## indium at the Σ5 (210)[001] symmetric tilt grain boundary in bcc molybdenum, area per solute atom of 0.89 nm²
DFT-r2SCAN results
remark: this method missed its lab check
E_seg,min (from a bulk Mo substitutional site, negative if bound): -1.12 eV